Calculated properties

DFT (r2SCAN) gives a (012)-oriented surface of orthorhombic Ru-Be compound RuBe3 (Pmmn) a surface energy per unit area of 2.7 J m-2.
DFT (r2SCAN) gives rhombohedral lead tin telluride (PbSnTe2) (R3m) a ρ of 7.12 g/cm^3, a formation energy ΔE_cp relative to the most competing phases of 5 meV atom⁻¹ and an atomisation energy per atom of 3.03 eV per atom.
DFT (r2SCAN) predicts that the (100) surface of Sc2GeO5 (C2/c) has a surface energy per unit area of 1.1 J m-2.
DFT (r2SCAN) predicts that cubic Ti-Fe-Ru compound Ti2FeRu (Fm-3m) (spin-orbit: if heavy) has an electrical resistivity of a square nanowire 8 nm wide at 300 K (r2SCAN, with any SOC correction) of 30.2 μΩ cm.